Computed values

Compound  System  Method  Effective coordination number of Ba  Mean interatomic distance from Ba to its bonded neighbors [angstrom]  Effective coordination number of Hf  Mean interatomic distance from Hf to its bonded neighbors [angstrom]  Effective coordination number of Zr  Mean interatomic distance from Zr to its bonded neighbors [angstrom]
polar o-Hf0.5Zr0.5O2 with 3.12% of the cations replaced by Ba and 1.56% of the O sites left vacant as compensation  coherent with the (111) plane of the polar phase at +1% biaxial strain, in its own most stable orientation, one SQS supercell (Zr16Hf15BaO63)  r2SCAN+rVV10  7.0  2.604  6.6  2.134  6.6  2.148